{"compound": "the reaction Hf(NH)I4* → Hf(HI)NI3* on Hf/N-terminated HfN(100)", "method": "harmonic transition-state theory on r2SCAN+rVV10//rev-vdW-DF2", "remark": "the same calculation in rev-vdW-DF2 missed its lab check on barriers; the path's real top is probably higher; only an estimate, as no saddle converged", "log10 of the forward rate constant in s⁻¹ (200 °C)": -8.8, "log10 of the forward rate constant in s⁻¹ (300 °C)": -4.9, "log10 of the forward rate constant in s⁻¹ (400 °C)": -2.1, "log10 of the backward rate constant in s⁻¹ (300 °C)": 12.8}
{"compound": "the reaction Si2H6* + Br* → SiH3SiH2* + HBr* on Si-terminated tetragonal MoSi2(112) precovered with 6.5 Br per nm²", "system": "1.24 nm² cell", "method": "harmonic transition-state theory on rev-vdW-DF2", "remark": "this method missed its lab check on clean surfaces' barriers; the surface itself rearranges; the layer rearranges into a higher form than its reference, and a lower one may exist; the layer has a lower arrangement that the search missed; the barrier may be too high, as the path starts above the reactants' lowest state", "log10 of the backward rate constant in s⁻¹ (300 °C, per site at unit coverages)": 1.9}
{"compound": "ZrSSe (S-Zr-Se from the bottom) on SnSe2 bilayer in AbC AbC stacking", "system": "sites lettered from the bottom, anions in capitals, strained to a common lattice", "method": "rev-vdW-DF2", "remark": "not checked against measurements; sensitive to the choice of valence shells", "interlayer spacing between the facing atomic planes [Å]": 2.994}
{"compound": "SH/H-terminated Ge(100)-(2×1), one of each per dimer, with all SH groups on the same side of the dimer row", "system": "reaction S-H* + InMe3 → S-InMe2* + CH4 (first ligand exchange), 1.28 nm² cell", "method": "HSE06-D3(BJ)//r2SCAN+rVV10", "remark": "r2SCAN+rVV10 missed its lab check on barriers", "activation barrier (from the adsorbed state) [eV]": 0.67, "transition-state energy (relative to the separated reactants) [eV]": -0.14, "reverse barrier (from the adsorbed products) [eV]": 2.25, "overall barrier (largest rise from any state to a later one, desorption included) [eV]": 0.67}